Computed values

## tin impurity occupying silicon site 3 in plane 3, surrounded by 4 Si, at an amorphous Co0.50Si0.50 contact on silicon (sample 2)
a tunnelling model on HSE06 with spin–orbit coupling results
log10 of the specific contact resistance in Ω cm²: -8.51

## +4%-strained tungsten (110) surface with adsorbed O atoms
r2SCAN (VASP) results
adsorption energy E_ads of O at 1/4 monolayer: -4.37 eV
ΔE_ads(O, 1/4 → 1/2 ML): -4.35 eV
work-function change Δφ at 1/4 monolayer: -0.08 eV
perpendicular O vibrational frequency at 1/4 ML: 493 cm⁻¹